Simulation summary

1. Cr₂RuSe₄ [P1̄, triclinic], 99Ru Mössbauer spectroscopy: DFT (r2SCAN) isomer shift (IS) at the Ru site relative to Ru metal -0.42 mm/s, Ru Mössbauer quadrupole coupling constant e²qQ 0.56 mm/s, zz component of the Ru electric-field-gradient tensor in its principal axis system 7.27 ×10²¹ V/m², EFG asymmetry (Ru) 0.37
2. KTlRuCl₆ [C2, monoclinic], 99Ru Mössbauer spectroscopy: r²SCAN+rVV10 isomer shift (IS) at the Ru site relative to Ru metal -0.41 mm/s, Ru Mössbauer quadrupole coupling constant e²qQ 1.45 mm/s, zz component of the Ru electric-field-gradient tensor in its principal axis system 18.8 ×10²¹ V/m², EFG asymmetry (Ru) 0.83
3. LiYRuH6 [F-43m], 99Ru Mössbauer spectrum: DFT (r2SCAN) isomer shift (IS) at the Ru site relative to Ru metal -0.06 mm/s, Ru Mössbauer quadrupole coupling constant e²qQ 0.00 mm/s
4. Sc₂RuAg₃ [P4/mmm, tetragonal], 99Ru Mössbauer spectroscopy: DFT (r2SCAN) isomer shift (IS) at the Ru site relative to Ru metal -0.04 mm/s, Ru Mössbauer quadrupole coupling constant e²qQ 0.37 mm/s, zz component of the Ru electric-field-gradient tensor in its principal axis system 4.82 ×10²¹ V/m², EFG asymmetry (Ru) 0.00
5. Ra₃Mn₂RuO₉ [R3m, rhombohedral], 99Ru Mössbauer spectroscopy: DFT (r2SCAN) isomer shift (IS) at the Ru site relative to Ru metal -0.29 mm/s, Ru Mössbauer quadrupole coupling constant e²qQ 1.33 mm/s, zz component of the Ru electric-field-gradient tensor in its principal axis system 17.1 ×10²¹ V/m², EFG asymmetry (Ru) 0.30
6. Sc3RuZn8 [R3m], 99Ru Mössbauer spectrum: DFT (r2SCAN) isomer shift (IS) at the Ru site relative to Ru metal -0.63 mm/s, Ru Mössbauer quadrupole coupling constant e²qQ 0.00 mm/s, zz component of the Ru electric-field-gradient tensor in its principal axis system 0.032 ×10²¹ V/m², EFG asymmetry (Ru) 0.00
7. Th₂Ru₂Tl [Cmmm, orthorhombic], 99Ru Mössbauer spectroscopy: DFT (r2SCAN) isomer shift (IS) at the Ru site relative to Ru metal -0.15 mm/s, Ru Mössbauer quadrupole coupling constant e²qQ -1.02 mm/s, zz component of the Ru electric-field-gradient tensor in its principal axis system -13.1 ×10²¹ V/m², EFG asymmetry (Ru) 0.24
8. Y₂ScRu [Pnma, orthorhombic], 99Ru Mössbauer spectroscopy: DFT (r2SCAN) isomer shift (IS) at the Ru site relative to Ru metal 0.31 mm/s, Ru Mössbauer quadrupole coupling constant e²qQ 0.41 mm/s, zz component of the Ru electric-field-gradient tensor in its principal axis system 5.31 ×10²¹ V/m², EFG asymmetry (Ru) 0.88
9. Nb₂VRu [P4/mmm, tetragonal], 99Ru Mössbauer spectroscopy: DFT (r2SCAN) isomer shift (IS) at the Ru site relative to Ru metal 0.04 mm/s, Ru Mössbauer quadrupole coupling constant e²qQ -0.30 mm/s, zz component of the Ru electric-field-gradient tensor in its principal axis system -3.91 ×10²¹ V/m², EFG asymmetry (Ru) 0.00
10. Ba₂RuO₃ [Immm, orthorhombic], 99Ru Mössbauer spectroscopy: DFT (r2SCAN) isomer shift (IS) at the Ru site relative to Ru metal -0.33 mm/s, Ru Mössbauer quadrupole coupling constant e²qQ 0.90 mm/s, zz component of the Ru electric-field-gradient tensor in its principal axis system 11.7 ×10²¹ V/m², EFG asymmetry (Ru) 0.25
11. Y2RuGa6 [P-3m1], 99Ru Mössbauer spectrum: DFT (r2SCAN) isomer shift (IS) at the Ru site relative to Ru metal -0.46 mm/s, Ru Mössbauer quadrupole coupling constant e²qQ -0.46 mm/s, zz component of the Ru electric-field-gradient tensor in its principal axis system -5.96 ×10²¹ V/m², EFG asymmetry (Ru) 0.00
12. Zr₈Co₂Ru [C2/m, monoclinic], 99Ru Mössbauer spectroscopy: DFT (r2SCAN) isomer shift (IS) at the Ru site relative to Ru metal 0.22 mm/s, Ru Mössbauer quadrupole coupling constant e²qQ -0.24 mm/s, zz component of the Ru electric-field-gradient tensor in its principal axis system -3.14 ×10²¹ V/m², EFG asymmetry (Ru) 0.38
13. Cr2Ru2N [R-3m], 99Ru Mössbauer spectrum: DFT (r2SCAN) isomer shift (IS) at the Ru site relative to Ru metal 0.02 mm/s, Ru Mössbauer quadrupole coupling constant e²qQ 0.07 mm/s, zz component of the Ru electric-field-gradient tensor in its principal axis system 0.97 ×10²¹ V/m², EFG asymmetry (Ru) 0.95
14. PdRuTe₄ [P2₁/c, monoclinic], 99Ru Mössbauer spectroscopy: DFT (r2SCAN) isomer shift (IS) at the Ru site relative to Ru metal -0.60 mm/s, Ru Mössbauer quadrupole coupling constant e²qQ -0.31 mm/s, zz component of the Ru electric-field-gradient tensor in its principal axis system -3.97 ×10²¹ V/m², EFG asymmetry (Ru) 0.34
15. Nb₂RuAu [I4/mmm, tetragonal], 99Ru Mössbauer spectroscopy: DFT (r2SCAN) isomer shift (IS) at the Ru site relative to Ru metal -0.13 mm/s, Ru Mössbauer quadrupole coupling constant e²qQ -0.12 mm/s, zz component of the Ru electric-field-gradient tensor in its principal axis system -1.59 ×10²¹ V/m², EFG asymmetry (Ru) 0.00
16. YCoRuSi₂ [I4̄m2, tetragonal], 99Ru Mössbauer spectroscopy: DFT (r2SCAN) isomer shift (IS) at the Ru site relative to Ru metal -0.19 mm/s, Ru Mössbauer quadrupole coupling constant e²qQ 0.08 mm/s, zz component of the Ru electric-field-gradient tensor in its principal axis system 0.97 ×10²¹ V/m², EFG asymmetry (Ru) 0.00
17. Hf₅RuZn₄ [P4/mmm, tetragonal], 99Ru Mössbauer spectroscopy: DFT (r2SCAN) isomer shift (IS) at the Ru site relative to Ru metal -0.02 mm/s, Ru Mössbauer quadrupole coupling constant e²qQ -0.27 mm/s, zz component of the Ru electric-field-gradient tensor in its principal axis system -3.43 ×10²¹ V/m², EFG asymmetry (Ru) 0.00
18. Sr₂InRuO₆ [Fm3̄m, cubic], 99Ru Mössbauer spectroscopy: DFT (r2SCAN) isomer shift (IS) at the Ru site relative to Ru metal 0.08 mm/s, Ru Mössbauer quadrupole coupling constant e²qQ -0.01 mm/s, zz component of the Ru electric-field-gradient tensor in its principal axis system -0.075 ×10²¹ V/m², EFG asymmetry (Ru) 0.00
19. La₅Ru₃Ge₂ [I2₁3, cubic], 99Ru Mössbauer spectroscopy: DFT (r2SCAN) isomer shift (IS) at the Ru site relative to Ru metal -0.09 mm/s, Ru Mössbauer quadrupole coupling constant e²qQ 1.15 mm/s, zz component of the Ru electric-field-gradient tensor in its principal axis system 14.8 ×10²¹ V/m², EFG asymmetry (Ru) 0.93
20. TaRu₃ [P6₃/mmc, hexagonal], 99Ru Mössbauer spectroscopy: DFT (r2SCAN) isomer shift (IS) at the Ru site relative to Ru metal 0.00 mm/s, Ru Mössbauer quadrupole coupling constant e²qQ 0.18 mm/s, zz component of the Ru electric-field-gradient tensor in its principal axis system 2.32 ×10²¹ V/m², EFG asymmetry (Ru) 0.46
21. Ru2In2Ga [P4/mbm], 99Ru Mössbauer spectrum: DFT (r2SCAN) isomer shift (IS) at the Ru site relative to Ru metal -0.63 mm/s, Ru Mössbauer quadrupole coupling constant e²qQ 0.27 mm/s, zz component of the Ru electric-field-gradient tensor in its principal axis system 3.49 ×10²¹ V/m², EFG asymmetry (Ru) 0.31
22. Sc₃Ru₃GeAs₂ [P6̄2m, hexagonal], 99Ru Mössbauer spectroscopy: DFT (r2SCAN) isomer shift (IS) at the Ru site relative to Ru metal -0.46 mm/s, Ru Mössbauer quadrupole coupling constant e²qQ 0.21 mm/s, zz component of the Ru electric-field-gradient tensor in its principal axis system 2.71 ×10²¹ V/m², EFG asymmetry (Ru) 0.23
23. Sc5Mg2RuIr2 [P4/mbm], 99Ru Mössbauer spectrum: DFT (r2SCAN) isomer shift (IS) at the Ru site relative to Ru metal 0.18 mm/s, Ru Mössbauer quadrupole coupling constant e²qQ -0.98 mm/s, zz component of the Ru electric-field-gradient tensor in its principal axis system -12.7 ×10²¹ V/m², EFG asymmetry (Ru) 0.00
24. Sc₃RuRh₂Ge₃ [Amm2, orthorhombic], 99Ru Mössbauer spectroscopy: DFT (r2SCAN) isomer shift (IS) at the Ru site relative to Ru metal -0.37 mm/s, Ru Mössbauer quadrupole coupling constant e²qQ 0.54 mm/s, zz component of the Ru electric-field-gradient tensor in its principal axis system 6.92 ×10²¹ V/m², EFG asymmetry (Ru) 0.26